GGA-PBEsol predicts that the (010) surface of Lu2Si2O7 (P21/c) (10.6 Å film) has an E_vac − E_VBM of 6.76 eV.
r2SCAN+rVV10 predicts that an isolated sheet of PdSeO3 has an E_vac − E_VBM of 4.87 eV.
GGA-PBEsol gives an isolated sheet of Sc2BiSbTe6 (remark: doubtful) an E_vac − E_VBM of 5.72 eV.
r²SCAN gives the (001) facet of SrMgGe (Pnma) (8.5 Å slab) an E_vac − E_VBM of 2.38 eV.